Calculated properties

formula  space group  theory  result
Au4CuBi4  I-42m  DFT (PBEsol)  average DOS within approximately ±0.2 eV of the Fermi level 0.467 states/eV per atom
orthorhombic Co₅Pb  Cmmm  BEEF-vdW  average DOS within approximately ±0.2 eV of the Fermi level 1.288 states/eV per atom; spin polarisation near the Fermi level -71.21 %; maximum atom-resolved spin moment 1.615 μ_B